First-principles data

HfO6Sn2 (P-3m1); DFT (PBEsol); formation enthalpy -2.17 eV atom⁻¹